Calculated properties

Within PET-MAD-S 1.6 (machine-learned potential), the (110) surface of NbWMo in C2/m (7.8 Å film) is found to have a surface energy of 3.24 J/m².

Within PBEsol, a Pd₆Ag₅Bi(010) slab in Cmmm (12.5 Å slab) is found to have a surface energy of 1.42 J/m².

Within r²SCAN, a MoCr(111) slab in Fd3̄m (13.8 Å slab) is found to have a surface energy of 3.20 J/m².

a MoSi2-type OsAl₂(001) slab (4.1 Å slab) was studied in rSCAN, where its surface energy equals 2.07 J/m².

The (100) surface of Zr2Ge in P4/nmm (9.8 Å film) was studied in r²SCAN+rVV10 (remark: doubtful: it includes the strain energy of another functional's geometry), where its surface energy equals 2.07 J/m².

Within PET-OMat-S (machine-learned potential), a Co₂Zn₂Ga(100) slab in P4/mbm (11.8 Å slab) is found to have a surface energy of 1.60 J/m².

Within MS0, a BaCa(100) slab in P4/nmm (14.0 Å slab) (remark: doubtful: it includes the strain energy of another functional's geometry) is found to have a surface energy of 0.40 J/m².

The (010) surface of MnFeGe in Pmmn (5.7 Å film) was studied in HSE06 (remark: doubtful: it includes the strain energy of another functional's geometry), where its surface energy equals 1.28 J/m².

a Ba₂Pt₄InSn(101̄0) slab in P3̄m1 (4.0 Å slab) was studied in r²SCAN, where its surface energy equals 1.10 J/m².

Within LAK, a SrAg₂S₂(0001) slab in P3̄m1 (13.8 Å slab) (remark: doubtful: it includes the strain energy of another functional's geometry) is found to have a surface energy of 0.39 J/m².

Within HSE06, a Mg₂Rh₆C(111) slab in Fm3̄m (4.5 Å slab) (remark: doubtful: it includes the strain energy of another functional's geometry) is found to have a surface energy of 2.04 J/m².

The (10-10) surface of Pb3SnS4 in R-3m (6.0 Å film) was studied in PBEsol, where its surface energy equals 0.43 J/m².

Within PET-OMAD-S (machine-learned potential), the (010) surface of Ba6PtS5 in C2/m (20.1 Å film) is found to have a surface energy of 0.66 J/m².

a half-Heusler HfPtPb(110) slab in F4̄3m (9.1 Å slab) was studied in HSE06 (remark: doubtful: it includes the strain energy of another functional's geometry), where its surface energy equals 1.65 J/m².

Within vdW-DF-cx, an IrCoNi₂Al₄(100) slab in I4mm (10.0 Å slab) (remark: doubtful: it includes the strain energy of another functional's geometry) is found to have a surface energy of 2.22 J/m².

a Zr₆N₂O(001) slab in Pnnm (4.9 Å slab) was studied in vdW-DF2 (remark: doubtful: it includes the strain energy of another functional's geometry), where its surface energy equals 1.84 J/m².

The (001) surface of Ni8Sn2Sb in Immm (5.5 Å film) was studied in r²SCAN+rVV10, where its surface energy equals 2.22 J/m².

The (010) surface of SrCaMgP2 in Cmc21 (8.2 Å film) was studied in HSE06, where its surface energy equals 0.89 J/m².

a BaCoRhGe₂(100) slab in I4̄m2 (6.1 Å slab) was studied in LDA (remark: doubtful: it includes the strain energy of another functional's geometry), where its surface energy equals 1.42 J/m².

Within TM, a CaBiO₂I(110) slab in Cmcm (20.9 Å slab) (remark: doubtful: it includes the strain energy of another functional's geometry) is found to have a surface energy of 0.75 J/m².

Within vdW-DF3-opt2, a SrNiAgGe(100) slab in P4/nmm (4.0 Å slab) (remark: doubtful: it includes the strain energy of another functional's geometry) is found to have a surface energy of 0.96 J/m².

a SrCuGe(112̄0) slab in P6₃/mmc (8.3 Å slab) was studied in PBEsol, where its surface energy equals 1.04 J/m².

Within r²SCAN+SOC, a Mg₃IrCu₂(101̄0) slab in P3̄m1 (11.4 Å slab) is found to have a surface energy of 1.56 J/m².

an Y₅PtZn₄(101) slab in P4/mmm (6.9 Å slab) was studied in PBEsol, where its surface energy equals 1.34 J/m².

Within LDA, a Ca₄AlSn₃(101) slab in I4/mcm (5.3 Å slab) (remark: doubtful: it includes the strain energy of another functional's geometry) is found to have a surface energy of 0.81 J/m².

a Pu₂Rh₂In(100) slab in P4/mbm (11.1 Å slab) was studied in HSE06 (remark: doubtful: it includes the strain energy of another functional's geometry), where its surface energy equals 1.14 J/m².

Within r²SCAN+rVV10, a ScZrGe(001) slab in P4/nmm (15.0 Å slab) (remark: doubtful: it includes the strain energy of another functional's geometry) is found to have a surface energy of 1.16 J/m².

Within MACE-MPA-0 (machine-learned potential), a V₈Cr(100) slab in I4/mmm (8.8 Å slab) is found to have a surface energy of 2.81 J/m².

a Ba₃CaMg(001) slab in Cmcm (12.5 Å slab) was studied in r²SCAN+SOC, where its surface energy equals 0.35 J/m².

Within PBEsol, a BaLaS₂F(100) slab in P4/nmm (4.2 Å slab) is found to have a surface energy of 0.57 J/m².

Within HSE06, a Ni₃P(001) slab in Cmcm (9.9 Å slab) (remark: doubtful: it includes the strain energy of another functional's geometry) is found to have a surface energy of 2.00 J/m².

a full-Heusler MnRu₂Sn(110) slab (6.5 Å slab) was studied in r²SCAN (remark: not the ground state), where its surface energy equals 1.92 J/m².